| compound | symmetry | case | functional | remark | calculated band gap [eV] | measured |
|---|---|---|---|---|---|---|
| ScGeIO6 | P312 | - | mBJ | doubtful: the cell's symmetry or starting geometry may have kept it from a lower structure | 2.19 | - |
| Pb4Sn2S3Se3 | Cm | - | GW (G₀W₀@PBEsol) | doubtful: the gap is so narrow that the bands may be crossed or inverted | 0.11 | - |
| Ca2AlTaO6 | Fm-3m | in the unit cell of Sr2AlTaO6 | DD-r2SCANH | - | 6.03 | - |
| Ni5GaSe2 | I4/mmm | -3% biaxial strain in the (001) plane, other dimensions held | DFT-HSE06 | - | 0.00 | - |
| C10H24P2O4 | C2/m | uniaxial ε_[001] = +2%, ε_⊥ = 0 | RS-DDH | - | 6.88 | - |
| HgCd3Zn4Te8 | R3m | +3.6% shear strain between [0001] and [1-100] | DFT-HSE06 | - | 1.32 | - |
| SnTi2Te3Se3 | P3m1 | on the lattice of SnPd2Te3Se3 | HSE06+D3(BJ) | - | 0.00 | - |
| Al2Zr2TeSe | P4mm | +1% (110) biaxial strain | revTPSS | - | 0.00 | - |
| MoSiC2 | P-4m2 | - | DFT (LDA) | - | 0.00 | - |
| Rb4AuI2Cl | Cmmm | - | DFT-PBEsol | - | 3.23 | - |
| BaZn2Si2O7 | Cmcm | sheared by +3% between the [100] and [001] axes | DFT-HSE06 | - | 5.26 | - |
| C2HgN2Se2 | P21/c | -3% uniaxial strain parallel to [010] | r2SCAN+D4 | - | 2.39 | - |
| CrNi8 | I4/mmm | - | DFT-r2SCAN | - | 0.00 | - |
| In3AlN2Sb2 | Cm | - | DFT-HSE06 | - | 0.00 | - |
| rock-salt YN | Fm-3m | -0.8% biaxial strain in the (110) plane | QSGW | - | 1.31 | unstrained YN (Fm-3m): band gap 1.5 eV |
| Pt2CuAl4 | R-3m | - | DFT-PBEsol | - | 0.00 | - |